Simulation summary

* Pb4S3Se (Fmm2), neutral antisite Se on the Pb sublattice (Se_Pb) (next to 4 S and 2 Se), relative to the pure elements, supercell of 32 atoms: r²SCAN+rVV10 (remark: doubtful: it includes the strain energy of another functional's geometry) energy of formation 2.87 eV
* ZrTiPd14 (P4/mmm), neutral Pd vacancy (site 4 of 5), 32-atom cell, from the pure elements: GGA-PBEsol energy of formation 1.67 eV
* TiIrGe (Pnma), neutral C interstitial (C_i), relative to the pure elements, supercell of 24 atoms: PET-OMAD-S (machine-learned potential) energy of formation 1.54 eV
* TiTaCo4Pt2 (Pmm2), neutral Pt-on-Ta antisite, 32-atom cell, from the pure elements: PET-OMat-S (machine-learned potential) energy of formation 1.93 eV
* Sr2FeO3F (I4mm), neutral O vacancy (V_O) (next to 1 Fe), relative to the pure elements, supercell of 28 atoms: HSE06 hybrid DFT energy of formation 5.03 eV
* MnHfF6 (Fm-3m), neutral antisite Hf on the Mn sublattice (Hf_Mn), relative to the pure elements, supercell of 32 atoms: GGA-PBEsol energy of formation 0.45 eV
* MgLa2Ni4Sb3 (P-4m2), neutral La vacancy (V_La), relative to the pure elements, supercell of 30 atoms: r²SCAN+rVV10 energy of formation 4.21 eV
* Cd7HgSe8 (P3m1), neutral Se vacancy (V_Se) (site 1 of 8), relative to the pure elements, supercell of 48 atoms: PET-OMat-S (machine-learned potential) energy of formation 2.79 eV
* CaPt2O4 (P42/mmc), neutral Pt vacancy, 28-atom cell, from the pure elements: MACE-MPA-0 (machine-learned potential) energy of formation 2.94 eV
* Sn3Ge7Si2 (C2), neutral Ge vacancy (V_Ge) (site 4 of 6), relative to the pure elements, supercell of 36 atoms: GGA-PBEsol energy of formation 0.84 eV
* CaGe3S4 (Pm), neutral Ca vacancy, 32-atom cell, from the pure elements: rVV10 energy of formation 5.20 eV
* Ge7S2Te5 (Cm), neutral Ge vacancy (V_Ge) (site 1 of 7), relative to the pure elements, supercell of 56 atoms: r2SCAN meta-GGA energy of formation 0.16 eV
* MgIn2VO6 (R3), neutral O vacancy (Vac_O) (4-fold site), relative to the pure elements, supercell of 40 atoms: GGA-PBEsol energy of formation 3.92 eV
* Ba3Ir4In4 (I-42m), neutral antisite In on the Ir sublattice (In_Ir), relative to the pure elements, supercell of 33 atoms: r2SCAN meta-GGA energy of formation 0.18 eV
* YGa6 (P4/nbm), neutral Ga interstitial (Ga_i), 28-atom simulation cell, Ga-rich chemical potentials: GGA-PBEsol (remark: doubtful) energy of formation 1.31 eV
* Tl2PdClBr3 (Amm2), neutral Tl vacancy (V_Tl), relative to the pure elements, supercell of 28 atoms: GGA-PBEsol energy of formation 1.93 eV
* FeCl4 (Cmmm), neutral Fe-on-Cl antisite (1-fold site), 30-atom cell, Cl-rich: r2SCAN meta-GGA (remark: doubtful: it includes the strain energy of another functional's geometry) energy of formation 1.40 eV
* Ba4CaInAl5 (P-6m2), neutral Ba vacancy (V_Ba) (14-fold site), relative to the pure elements, supercell of 44 atoms: HSE06 hybrid DFT (remark: doubtful: it includes the strain energy of another functional's geometry) energy of formation 1.65 eV
* ZnCd3Se4 (P-43m), neutral Se vacancy (V_Se), relative to the pure elements, supercell of 32 atoms: MACE-MPA-0 (machine-learned potential) energy of formation 2.58 eV
* Zr2Ti4MoN7 (P-1), neutral N vacancy (next to 2 Mo and 4 Ti), 42-atom cell, from the pure elements: PET-MAD-S 1.6 (machine-learned potential) energy of formation 1.21 eV
* Rb2MnI6 (Fm-3m), neutral I vacancy, 36-atom cell, from the pure elements: r²SCAN+rVV10 (remark: doubtful: it includes the strain energy of another functional's geometry) energy of formation 0.52 eV
* TaPdNiTe3, neutral Ta vacancy (V_Ta) in a sheet, relative to the pure elements, supercell of 36 atoms: HSE06 hybrid DFT (remark: doubtful: it includes the strain energy of another functional's geometry) energy of formation 3.95 eV
* Y3PBi2 (P-3m1), neutral Y vacancy (V_Y) (next to 3 Bi and 3 P), relative to the pure elements, supercell of 24 atoms: vdW-DF-cx (remark: doubtful: it includes the strain energy of another functional's geometry) energy of formation 4.72 eV
* ScZrNi2 (Fm-3m), neutral antisite Zr on the Ni sublattice (Zr_Ni), relative to the pure elements, supercell of 32 atoms: HSE06 hybrid DFT (remark: doubtful: it includes the strain energy of another functional's geometry) energy of formation 3.29 eV
* Sc2GaAlN4 (Pm), neutral antisite Sc on the Al sublattice (Sc_Al), relative to the pure elements, supercell of 32 atoms: HSE06 hybrid DFT (remark: doubtful: it includes the strain energy of another functional's geometry) energy of formation -0.50 eV
* CsHg2InTe4 (I222), neutral Hg interstitial (Hg_i), relative to the pure elements, supercell of 32 atoms: HSE06 hybrid DFT (remark: doubtful: it includes the strain energy of another functional's geometry) energy of formation 0.07 eV
* MgAuSe2O6 (P-1), neutral O interstitial (O_i), relative to the pure elements, supercell of 30 atoms: HSE06 hybrid DFT (remark: doubtful: it includes the strain energy of another functional's geometry) energy of formation -0.80 eV
* HfGaS (P4/nmm), neutral antisite Ga on the S sublattice (Ga_S), relative to the pure elements, supercell of 24 atoms: r²SCAN+SOC (remark: doubtful: it includes the strain energy of another functional's geometry) energy of formation 2.86 eV
* NaAgV2O4F4 (P2/c), neutral Ag vacancy (Vac_Ag), relative to the pure elements, supercell of 48 atoms: r2SCAN meta-GGA energy of formation 1.71 eV
* Ca3Ru4Ga4 (I-43m), neutral antisite Ca on the Ru sublattice (Ca_Ru), relative to the pure elements, supercell of 33 atoms: r2SCAN meta-GGA energy of formation 1.47 eV
* Cd8SSeTe6 (Cm), neutral Te vacancy (V_Te) (site 5 of 6), relative to the pure elements, supercell of 32 atoms: GGA-PBEsol energy of formation 2.47 eV
* MgPd5Ga (P4/mmm), neutral antisite Pd on the Mg sublattice (Pd_Mg), relative to the pure elements, supercell of 28 atoms: rev-vdW-DF2 (remark: doubtful: it includes the strain energy of another functional's geometry) energy of formation 1.33 eV